Computed values

Task: estimate the r2SCAN+rVV10 result for Pb2AcIClF5 (space group C2).
Answer: volume per atom 19 Å³/atom